## La3ZnGe2 in Pnma
DFT-r2SCAN results
partial DOS of La 5d states at EF per eV and La atom: 0.66
partial DOS of La 4f states at EF per eV and La atom: 0.057
partial DOS of Zn 3d states at EF per eV and Zn atom: 0.009
partial DOS of Ge 4s states at EF per eV and Ge atom: 0.012
partial DOS of Ge 4p states at EF per eV and Ge atom: 0.15

## Ti₄InGaN₂ in #187
DFT-r2SCAN results
partial DOS of Ti 3d states at EF per eV and Ti atom: 0.78
partial DOS of In 5s states at EF per eV and In atom: 0.007
partial DOS of In 5p states at EF per eV and In atom: 0.091
partial DOS of Ga 4s states at EF per eV and Ga atom: 0.010
partial DOS of Ga 4p states at EF per eV and Ga atom: 0.16
partial DOS of N 2p states at EF per eV and N atom: 0.033

## NiRhPt₂ in #139
DFT-r2SCAN results
partial DOS of Ni 3d states at EF per eV and Ni atom: 1.37
partial DOS of Rh 4d states at EF per eV and Rh atom: 1.16
partial DOS of Pt 5d states at EF per eV and Pt atom: 0.89

## Ca₂Fe₁₂P₇ in #6
DFT-r2SCAN results
partial DOS of Ca 3d states at EF per eV and Ca atom: 0.13
partial DOS of Fe 3d states at EF per eV and Fe atom: 0.52
partial DOS of P 3p states at EF per eV and P atom: 0.10

## NiPt₂Cu₅ in #55
DFT-r2SCAN results
partial DOS of Ni 3d states at EF per eV and Ni atom: 1.19
partial DOS of Pt 5d states at EF per eV and Pt atom: 0.30
partial DOS of Cu 3d states at EF per eV and Cu atom: 0.18

## SrLaGaGe in #38
DFT-r2SCAN results
partial DOS of Sr 4d states at EF per eV and Sr atom: 0.29
partial DOS of La 5d states at EF per eV and La atom: 0.57
partial DOS of La 4f states at EF per eV and La atom: 0.039
partial DOS of Ga 4s states at EF per eV and Ga atom: 0.008
partial DOS of Ga 4p states at EF per eV and Ga atom: 0.23
partial DOS of Ge 4s states at EF per eV and Ge atom: 0.007

## Zr₂CuN in #63
DFT-r2SCAN results
partial DOS of Zr 4d states at EF per eV and Zr atom: 0.50
partial DOS of Cu 3d states at EF per eV and Cu atom: 0.062
partial DOS of N 2p states at EF per eV and N atom: 0.065

## CaCo2Ga5 in Immm
DFT-r2SCAN results
partial DOS of Ca 3d states at EF per eV and Ca atom: 0.27
partial DOS of Co 3d states at EF per eV and Co atom: 1.15
partial DOS of Ga 4s states at EF per eV and Ga atom: 0.034
partial DOS of Ga 4p states at EF per eV and Ga atom: 0.32

## LaCdTl in #194
DFT-r2SCAN results
partial DOS of La 5d states at EF per eV and La atom: 0.81
partial DOS of La 4f states at EF per eV and La atom: 0.075
partial DOS of Cd 4d states at EF per eV and Cd atom: 0.014
partial DOS of Tl 6s states at EF per eV and Tl atom: 0.010
partial DOS of Tl 6p states at EF per eV and Tl atom: 0.44

## Y₂NiZn₃ in #25
DFT-r2SCAN results
partial DOS of Y 4d states at EF per eV and Y atom: 1.05
partial DOS of Ni 3d states at EF per eV and Ni atom: 0.44
partial DOS of Zn 3d states at EF per eV and Zn atom: 0.011

## Ta₂WMn in #225
DFT-r2SCAN results
partial DOS of Ta 5d states at EF per eV and Ta atom: 0.27
partial DOS of W 5d states at EF per eV and W atom: 0.38
partial DOS of Mn 3d states at EF per eV and Mn atom: 0.71

## MgFePt₆ in #123
DFT-r2SCAN results
partial DOS of Fe 3d states at EF per eV and Fe atom: 0.36
partial DOS of Pt 5d states at EF per eV and Pt atom: 0.78

## Ti₂AuGa in #65
DFT-r2SCAN results
partial DOS of Ti 3d states at EF per eV and Ti atom: 0.81
partial DOS of Au 5d states at EF per eV and Au atom: 0.13
partial DOS of Ga 4s states at EF per eV and Ga atom: 0.016
partial DOS of Ga 4p states at EF per eV and Ga atom: 0.13

## Y₁₂Ni₅Ga in #71
DFT-r2SCAN results
partial DOS of Y 4d states at EF per eV and Y atom: 0.90
partial DOS of Ni 3d states at EF per eV and Ni atom: 0.37
partial DOS of Ga 4s states at EF per eV and Ga atom: 0.013
partial DOS of Ga 4p states at EF per eV and Ga atom: 0.56

## BaPt2Si2 in C2/c
DFT-r2SCAN results
partial DOS of Ba 5d states at EF per eV and Ba atom: 0.38
partial DOS of Pt 5d states at EF per eV and Pt atom: 0.17
partial DOS of Si 3p states at EF per eV and Si atom: 0.28

## AgCo₅S₈ in #216
DFT-r2SCAN results
partial DOS of Ag 4d states at EF per eV and Ag atom: 0.17
partial DOS of Co 3d states at EF per eV and Co atom: 0.35
partial DOS of S 3p states at EF per eV and S atom: 0.29

## CaNi₄Ge₆ in #121
DFT-r2SCAN results
partial DOS of Ca 3d states at EF per eV and Ca atom: 0.23
partial DOS of Ni 3d states at EF per eV and Ni atom: 0.50
partial DOS of Ge 4s states at EF per eV and Ge atom: 0.098
partial DOS of Ge 4p states at EF per eV and Ge atom: 0.30

## Mg4Rh5Zn in P4/mmm
DFT-r2SCAN results
partial DOS of Rh 4d states at EF per eV and Rh atom: 0.65
partial DOS of Zn 3d states at EF per eV and Zn atom: 0.023

## Sc₂HfPd₅ in #55
DFT-r2SCAN results
partial DOS of Sc 3d states at EF per eV and Sc atom: 0.52
partial DOS of Hf 5d states at EF per eV and Hf atom: 0.99
partial DOS of Pd 4d states at EF per eV and Pd atom: 0.19

## TlBaSrCa₂Cu₃O₉ in #6
DFT-r2SCAN results
partial DOS of Tl 6s states at EF per eV and Tl atom: 0.008
partial DOS of Tl 6p states at EF per eV and Tl atom: 0.009
partial DOS of Ba 5d states at EF per eV and Ba atom: 0.004
partial DOS of Sr 4d states at EF per eV and Sr atom: 0.007
partial DOS of Ca 3d states at EF per eV and Ca atom: 0.004
partial DOS of Cu 3d states at EF per eV and Cu atom: 0.38

## LaZrIr₂Zn in #119
DFT-r2SCAN results
partial DOS of La 5d states at EF per eV and La atom: 0.58
partial DOS of La 4f states at EF per eV and La atom: 0.068
partial DOS of Zr 4d states at EF per eV and Zr atom: 0.72
partial DOS of Ir 5d states at EF per eV and Ir atom: 0.24
partial DOS of Zn 3d states at EF per eV and Zn atom: 0.010

## Sr₂Ag₃Sn₆ in #189
DFT-r2SCAN results
partial DOS of Sr 4d states at EF per eV and Sr atom: 0.33
partial DOS of Ag 4d states at EF per eV and Ag atom: 0.061
partial DOS of Sn 5s states at EF per eV and Sn atom: 0.087
partial DOS of Sn 5p states at EF per eV and Sn atom: 0.38

## Hf4Mn3Cu in Pmmm
DFT-r2SCAN results
partial DOS of Hf 5d states at EF per eV and Hf atom: 0.78
partial DOS of Mn 3d states at EF per eV and Mn atom: 1.19
partial DOS of Cu 3d states at EF per eV and Cu atom: 0.12

## Nb₄FeSi₃ in #140
DFT-r2SCAN results
partial DOS of Nb 4d states at EF per eV and Nb atom: 0.47
partial DOS of Fe 3d states at EF per eV and Fe atom: 0.53
partial DOS of Si 3p states at EF per eV and Si atom: 0.085